Computed values

| Crystal | Space group | Method | Remark | E$_{f}$ [eV/atom] |
|---|---|---|---|---|
| VCoSi$_{4}$ | R$\bar{3}$m | SevenNet-l3i5 (machine-learned potential) | - | -0.38 |
| Tm3NiB4 | Immm | DFT-PBE | - | -0.23 |
| NbV2Si6 | C222 | DFT-PBE | doubtful: it includes the strain energy of another functional's geometry | -0.49 |
| W$_{3}$MoSe$_{6}$Te$_{2}$ | Pm | PW91 | doubtful: it includes the strain energy of another functional's geometry | -0.45 |